Computed values

Ni(acac)2 adsorbed on Al/Ni-terminated NiAl(110) precovered with 1.2 acac per nm², 1.64 nm² cell, acac: acetylacetonate / rev-vdW-DF2 / maximum Ni-C bond length within the adsorbate: 2.11 angstrom